Q: What does r2SCAN give for hydrogen interstitial (H_i) in amorphous In-Nb oxide with In:Nb = 5:1 (q = +1, hydroxyl with O–Nb = 2.12 Å and O–In = 2.16 Å, next O at 2.2 Å from H) (remark: a learned potential made the glass; this method's wavenumbers just missed their lab check)?
A: The ν_O-H (harmonic) is 3668 cm-1, the length of the O–H bond is 0.971 Å and the Q_B(H) is 0.62 e.

Q: What does r2SCAN give for H_i defect in amorphous In-Ga-Sn oxide, cation ratio In:Ga:Sn = 4:1:1 (q = +1, hydroxyl with O–Ga = 1.88 Å and O–In = 2.15 Å, next O at 1.98 Å from H) (remark: a learned potential made the glass; this method's wavenumbers just missed their lab check)?
A: The ν_O-H (harmonic) is 3570 cm-1, the length of the O–H bond is 0.974 Å and the Q_B(H) is 0.62 e.

Q: What does r2SCAN give for H_i defect in amorphous In-Sn-Zn oxide, cation ratio In:Sn:Zn = 1:1:1 (q = +1, hydroxyl with O–Sn = 2.02 Å and O–In = 2.35 Å, next O at 1.61 Å from H) (remark: a learned potential made the glass; this method's wavenumbers just missed their lab check)?
A: The ν_O-H (harmonic) is 2920 cm-1, the length of the O–H bond is 1.005 Å and the Q_B(H) is 0.63 e.

Task: estimate the r2SCAN result for H_i in a melt-quenched a-InGaZnO₄ model, dT/dt = -3 K/ps during the quench (+1 charge, hydroxyl H on an O linked to Ga at 1.94 Å and In at 2.29, 2.62 Å, next O at 2.2 Å from H) (remark: a learned potential made the glass; this method's wavenumbers just missed their lab check).
Answer: ν_O-H (harmonic) 3639 cm-1, length of the O–H bond 0.972 Å and Q_B(H) 0.59 e

Task: estimate the r2SCAN result for interstitial H in amorphous In-Ge oxide (In:Ge = 5:1) (charge +1, as a hydroxyl whose O is bonded to In at 2.21 Å, In at 2.24 Å, In at 2.25 Å, with the next O 2.09 Å from H) (remark: a learned potential made the glass; this method's wavenumbers just missed their lab check).
Answer: ν_O-H (harmonic) 3568 cm-1, length of the O–H bond 0.977 Å and Q_B(H) 0.61 e

Task: estimate the r2SCAN result for H_i defect in amorphous In-W-Zn oxide, cation ratio In:W:Zn = 3:1:2 (+1 charge, hydroxyl H on an O linked to W at 2.10 Å and In at 2.25, 2.57 Å, next O at 1.59 Å from H) (remark: a learned potential made the glass; this method's wavenumbers just missed their lab check).
Answer: ν_O-H (harmonic) 2934 cm-1, length of the O–H bond 1.004 Å and Q_B(H) 0.64 e

Q: What does r2SCAN give for H_i defect in amorphous In-Ga-Sn oxide, cation ratio In:Ga:Sn = 1:1:1 (q = -1, hydroxyl with O–Sn = 2.06 Å and O–In = 2.33 Å, next O at 1.93 Å from H) (remark: a learned potential made the glass; this method's wavenumbers just missed their lab check)?
A: The ν_O-H (harmonic) is 3647 cm-1, the length of the O–H bond is 0.970 Å and the Q_B(H) is 0.60 e.